Simulation summary

Within rev-vdW-DF2, Ir(EtCp)(chd) adsorbed on Ir(211) (chd: 1,3-cyclohexadiene) is found to have a ΔZPVE on adsorption of -0.1 eV, a total net Bader charge summed over the adsorbate atoms of -0.14 e, an adsorption-induced work function shift Δφ for a surface area of 1.82 nm² per adsorbate of -1.03 eV and a wavenumber of the stiffest harmonic adsorbate mode of 3078 cm^-1. Within rev-vdW-DF2, cyclo[CH2CH2CH2CH2CH2CH2] adsorbed on Ru(10-11) is found to have a ΔZPVE on adsorption of -0.08 eV, a total net Bader charge summed over the adsorbate atoms of 0.03 e, an adsorption-induced work function shift Δφ for a surface area of 0.93 nm² per adsorbate of -0.86 eV and a wavenumber of the stiffest harmonic adsorbate mode of 2971 cm^-1. AlH2I on Al/Sc-terminated Al3Sc(111) was studied in rev-vdW-DF2 (remark: some starts fell apart, so it may be short-lived), where its ΔZPVE on adsorption equals 0.02 eV, its total net Bader charge summed over the adsorbate atoms equals -1.03 e, its adsorption-induced work function shift Δφ for a surface area of 1.16 nm² per adsorbate equals 0.16 eV and its wavenumber of the stiffest harmonic adsorbate mode equals 1884 cm^-1. Within rev-vdW-DF2, Cu(P(CH3)3)Cp adsorbed on Cu(111) is found to have a ΔZPVE on adsorption of -0.03 eV, a total net Bader charge summed over the adsorbate atoms of 0.09 e, an adsorption-induced work function shift Δφ for a surface area of 1.41 nm² per adsorbate of -0.92 eV and a wavenumber of the stiffest harmonic adsorbate mode of 3129 cm^-1.